Simulation summary

Ca3MgC6 (Pm, monoclinic); hybrid DFT (HSE06) (remark: doubtful: it includes the strain energy of another functional's geometry); energy of mixing from Mg2C3 and Ca2C3 in the Pnnm structure: 20.22 meV/atom